Formula & Space group & Case & Theory & Remark & Result \\
\hline
rhombohedral Fe$_{2}$BiNbO$_{6}$ & R3, No. 146 & - & r2SCAN+rVV10 & - & magnetic moment 0.80 μB per atom \\
tetragonal Cr$_{8}$Ir & I4/mmm, No. 139 & - & MVS & - & density of states within about 0.2 eV of the Fermi level 0.977 states/eV per atom \\
orthorhombic Au$_{3}$Bi & Pmmn, No. 59 & - & PBEsol & - & formation energy 0.00 eV per atom \\
rhombohedral SrMgNi$_{4}$Sn$_{2}$ & R$\bar{3}$m, No. 166 & in the SrMgPd$_{4}$Sn$_{2}$ lattice & PBEsol & - & calculated band gap 0.00 eV \\
monoclinic C$_{4}$H$_{4}$O$_{2}$ & P2$_{1}$, No. 4 & (001)-plane biaxial strain: +1% & DD-RSH-CAM & - & calculated smallest direct gap 7.555 eV \\
C13H10N4S5 & C2 & - & LDA & - & calculated band gap 0.48 eV \\
Heusler VFe$_{2}$Al & - & (001)-plane biaxial strain: -0.5% & PBEsol & - & density of states within about 0.2 eV of the Fermi level 0.105 states/eV per atom; energy relative to the unstrained cell 0.905 meV/atom; mean in-plane stress, positive in tension -2.516 GPa \\
monoclinic CuNb$_{2}$O$_{6}$ (copper niobate) & C2/m, No. 12 & - & mBJ & not the ground state & magnetic moment 0.11 μB per atom \\
orthorhombic Nb$_{3}$W$_{3}$Mo$_{2}$ & Cmm2, No. 35 & - & LDA & - & density of states within about 0.2 eV of the Fermi level 0.563 states/eV per atom \\
RuRhNi2Cu8 & I4/mmm & - & r2SCAN & - & bulk modulus 185 GPa \\
rhombohedral SrBiSeS & R3m, No. 160 & - & PET-OMat-S (machine-learned potential) & - & volume 28.9 Å³ per atom \\
rhombohedral BaTiH$_{4}$ & R$\bar{3}$m, No. 166 & - & MACE-MPA-0 (machine-learned potential) & - & lowest optical phonon at the zone centre (negative if imaginary) 85.31 cm⁻¹ \\
Cs4CdAs2 & R-3m & - & PBEsol & - & lowest optical phonon at the zone centre (negative if imaginary) 25.81 cm⁻¹ \\
Ga2SeSTe & #9 & - & r2SCAN & - & shortest distance from Ga to its first shell of neighbours 2.299 Å; longest distance from Ga to its first shell of neighbours 2.568 Å \\
orthorhombic VCo$_{4}$Ga$_{3}$ & Cmcm, No. 63 & external pressure of 10 GPa & optPBE-vdW & - & density of states within about 0.4 eV of the Fermi level 0.743 states/eV per atom; spin polarisation near the Fermi level 27.75 %; largest spin moment on one atom 0.498 μB \\
cubic Cr$_{7}$Ge & Pm$\bar{3}$, No. 200 & (111)-plane biaxial strain: +2% & HISS & - & density of states within about 0.2 eV of the Fermi level 0.469 states/eV per atom; energy relative to the unstrained cell 5.411 meV/atom; mean in-plane stress, positive in tension 3.767 GPa \\
orthorhombic TiMoSe$_{4}$ & Cmm2, No. 35 & - & SCAN+rVV10 & - & formation energy -0.83 eV per atom \\
trigonal ordered Cd$_{0.75}$Zn$_{0.25}$S$_{0.75}$Te$_{0.25}$ & P3m1, No. 156 & -1% strain applied along the [11$\bar{2}$0] axis & PBEsol & - & energy relative to the unstrained cell 0.327 meV/atom; uniaxial stress, positive in tension -0.416 GPa \\
tetragonal CdSnP$_{2}$ (cadmium tin phosphide) & P$\bar{4}$m2, No. 115 & - & PBEsol & - & shear modulus (Hill average) 29.19 GPa; Young's modulus (Hill average) 76.17 GPa; elastic constant C11 109.2 GPa; elastic constant C12 31.89 GPa; elastic constant C13 52.26 GPa; elastic constant C33 93.51 GPa \\
tetragonal KAlSe$_{2}$ & I4/mcm, No. 140 & (001)-plane biaxial strain: +1.2% & revTPSS & - & volume 26.7 Å³ per atom \\
trigonal PbMgS$_{2}$ & P3m1, No. 156 & - & PET-MAD-S 1.6 (machine-learned potential) & - & volume 28.3 Å³ per atom \\
trigonal LaBiCu$_{2}$O$_{4}$ & P$\bar{3}$m1, No. 164 & - & HSE06 & - & calculated smallest direct gap 3.241 eV; shear modulus (Hill average) 26.53 GPa; Young's modulus (Hill average) 73.21 GPa; elastic constant C11 155.1 GPa; elastic constant C12 67.63 GPa; elastic constant C13 71.68 GPa \\
MgZnLa2Ge2 & Immm & on the lattice of MgZnLa2Sn2 & HSE06 & - & elastic Debye temperature 265.7 K \\
trigonal Hf$_{3}$SnS$_{7}$Se & P3m1, No. 156 & - & r2SCAN+D3(BJ) & - & volume 22.7 Å³ per atom \\